At the DFT-PBEsol level, the band of the C-C stretch of CH bonded to two C and Hf (the higher in wavenumber of 2 such; 2 modes per cell) at the reacting site after the step O-Hf(C5H5)(NMe2)(OH)* + H2O → O-Hf(C5H5)(OH)2* + HNMe2 (earlier: HfCp(NMe2)3 binds at O-H and loses NMe2 as HNMe2, then H2O replaces the grafted group's NMe2 with OH, releasing HNMe2) on α-cristobalite SiO2(101) surface with 4.9 single silanol groups per nm² (1.6 nm² supercell) (remark: such values missed their lab check in r2SCAN+rVV10; the product may have lower forms) shows a harmonic vibrational frequency (intensity-weighted average) of 1371 cm^-1.
According to DFT (r2SCAN), a defect pair of oxygen incorporated on the arsenic sublattice and oxygen incorporated on the arsenic sublattice in zincblende AlAs (charge +2, C2v symmetry, local vibrational mode: the 3rd highest of 10 found about its light atoms, shared by the defect's O and O) (remark: further local modes may be missing) has an ω_harm of 471 cm^-1, a vibrational wavenumber in the harmonic approximation using a cell with 64 sites and a single k point of 471 cm^-1 and a harmonic vibrational wavenumber after ¹⁶O → ¹⁸O substitution of both defect O atoms of 453 cm^-1.
At the DFT (r2SCAN) level, Na on Zn's site next to S on O's site in wurtzite ZnO [P63mc] (charge +3, C1 but nearly Cs symmetry, local vibrational mode: the highest of 6 found about its light atoms) (remark: its lab check passed, but had no case like this; further local modes may be missing) shows an ω_harm of 773 cm^-1 and a harmonic vibrational wavenumber after ³²S → ³⁴S isotopic substitution at the S atom of the defect of 766 cm^-1.
At the r²SCAN+rVV10 level, the band of the scissor of BH2 bonded to Ge (one mode per cell) at the reacting site after the step BH3(g) → BH2* + H* (at two bonded surface atoms (bare Ge and bare Ge)) on H-terminated Si(110) (apart from the reaction site) (1.3 nm² supercell) (remark: the product may have lower forms) shows a harmonic vibrational wavenumber ν̃ of 1120 cm^-1 and a harmonic wavenumber ν̃ of the deuterated analogue (D instead of H) of 853 cm^-1.